{"compound": "Ba1 Li2 O2", "space_group": "P3̄m1", "method": "rigid-ion Morse (force field)", "elastic constant C44 [GPa]": 43.43, "Poisson's ratio (Hill average)": 0.295, "longitudinal speed of sound in a polycrystal [km/s]": 4.859, "transverse speed of sound in a polycrystal [km/s]": 2.620, "elastic Debye temperature [K]": 369.6}